Computed values

HISS gives Sr at the Hf position (Sr_Hf) in monoclinic hafnium oxide (space group P2_1/c, No. 14) (spin-polarized, total moment 0 μB at charge state 0 and 1 μB at charge state -1, not the lowest-energy structure but a metastable one at charge state 0) (remark: one charge is never the lowest (negative U); the host also self-traps holes; such barriers missed their lab check, and real ones can be far lower) a classical capture barrier from the configuration-coordinate curves (hole capture at charge -1) of 0.24 eV.

r2SCAN meta-GGA predicts that Ta at the Si position (Ta_Si) in β-silicon nitride (total spin moment of 1 μB in the 0 charge state and 0 μB in the -1 charge state) (remark: the spin is unsure; a lower electronic state was found; such barriers missed their lab check, and real ones can be far lower) has a classical capture barrier from the configuration-coordinate curves (electron capture at charge 0) of 0.05 eV, a Marcus capture barrier (electron capture at charge 0) of 0.01 eV and a Marcus capture barrier (hole capture at charge -1) of 1.54 eV.